Calculations on ordered CoTeCl0.5Br0.5 [Pmm2, #25] with HSE06 (remark: doubtful) yield a density of states within about 0.2 eV of the Fermi level of 0.114 states/eV per atom and a spin polarisation near the Fermi level of 7.12 %.
With PBEsol, we obtain for the AuCo2Sc4(0001) surface [R-3m, #166] (7.1-Å-thick slab) a density of states within about 0.2 eV of the Fermi level of 0.864 states/eV per atom.
Calculations on the MoNbTi(11-20) surface [P3m1, #156] (4.5-Å-thick slab) with r²SCAN+D3(BJ)-ATM+SOC yield a density of states within about 0.2 eV of the Fermi level of 1.435 states/eV per atom.
Calculations on a sheet of TiMoSe4 [Cm] (1 layer) with r²SCAN+D3(BJ) yield a density of states within about 0.2 eV of the Fermi level of 0.534 states/eV per atom.
Calculations on the (110) surface of YScInAl [F-43m] (5.0 Å film) with PBEsol yield a density of states within about 0.2 eV of the Fermi level of 0.949 states/eV per atom.
Calculations on the ordered CoGe0.2Si0.8(110) surface [P4/m, #83] (13.6-Å-thick slab) with r²SCAN+rVV10 yield a density of states within about 0.2 eV of the Fermi level of 0.374 states/eV per atom.
With r²SCAN, we obtain for the (100) surface of YPdBC [P4/nmm] (9.3 Å film) a density of states within about 0.2 eV of the Fermi level of 0.215 states/eV per atom.
With r²SCAN, we obtain for MgPt8 [I4/mmm, #139] a density of states within about 0.2 eV of the Fermi level of 0.890 states/eV per atom.
With r²SCAN+SOC, we obtain for the (100) surface of LaZnRhGe2 [I-4m2] (8.3 Å film) a density of states within about 0.2 eV of the Fermi level of 0.537 states/eV per atom.
With r²SCAN+rVV10, we obtain for the Ni3TiZn2(10-10) surface [P-3m1, #164] (3.5-Å-thick slab) a density of states within about 0.2 eV of the Fermi level of 0.501 states/eV per atom.
With r²SCAN, we obtain for the ordered W1.5Mo1.5Al(10-10) surface [R32, #155] (4.0-Å-thick slab) a density of states within about 0.2 eV of the Fermi level of 0.763 states/eV per atom.
Calculations on the Cu2Pd3W(110) surface [P4/mmm, #123] (7.8-Å-thick slab) with r²SCAN (remark: doubtful) yield a density of states within about 0.2 eV of the Fermi level of 0.681 states/eV per atom.
With HSE12s, we obtain for the (100) surface of Nb3Rh7 [C2/m] (20.6 Å film) a density of states within about 0.2 eV of the Fermi level of 0.518 states/eV per atom.
Calculations on the (11-20) surface of NiBiTe [P3m1] (4.0 Å film) with r²SCAN+rVV10 (remark: doubtful) yield a density of states within about 0.2 eV of the Fermi level of 0.844 states/eV per atom.
With AM05, we obtain for the Au5In2(001) surface [C2/c, #15] (11.3-Å-thick slab) a density of states within about 0.2 eV of the Fermi level of 0.323 states/eV per atom.
With v2-sregTM, we obtain for the Al4CuRu(101) surface [P4/nbm, #125] (11.7-Å-thick slab) a density of states within about 0.2 eV of the Fermi level of 0.433 states/eV per atom.
Calculations on SrZn2InGa [Imm2] with PBEsol yield a density of states within about 0.2 eV of the Fermi level of 0.347 states/eV per atom, a shear modulus (Hill average) of 32.94 GPa, a Young's modulus (Hill average) of 82.67 GPa, a Poisson's ratio (Hill average) of 0.255, a longitudinal speed of sound in a polycrystal of 3.990 km/s and a transverse speed of sound in a polycrystal of 2.289 km/s.
With r²SCAN, we obtain for the GaIr2Ti(100) surface [I4/mmm, #139] (8.1-Å-thick slab) (remark: doubtful) a density of states within about 0.2 eV of the Fermi level of 0.611 states/eV per atom.
Calculations on a (001) film of Bi4Sc5Se (thickness t ≈ 15 Å (ordered-cell indices), In substitution at the outermost Bi sites) with PBEsol yield a density of states within about 0.2 eV of the Fermi level of 0.646 states/eV per atom.
With r²SCAN, we obtain for the CaGaIr2Y(100) surface [Imm2, #44] (10.1-Å-thick slab) a density of states within about 0.2 eV of the Fermi level of 0.445 states/eV per atom.
With rev-vdW-DF2, we obtain for Cu4LaSc [P6/mmm, #191] a density of states within about 0.2 eV of the Fermi level of 0.721 states/eV per atom.
With PBEsol, we obtain for a (010) film of titanium monosilicide (around 8 angstroms thick, outermost titanium swapped out for niobium) a density of states within about 0.2 eV of the Fermi level of 0.806 states/eV per atom.
With r²SCAN, we obtain for a (0001) film of TaRh3 (about 11 Å thick) a density of states within about 0.2 eV of the Fermi level of 0.925 states/eV per atom.
With LDA, we obtain for the Ag2CaGaS4(100) surface [I-42m, #121] (16.9-Å-thick slab) a density of states within about 0.2 eV of the Fermi level of 0.334 states/eV per atom.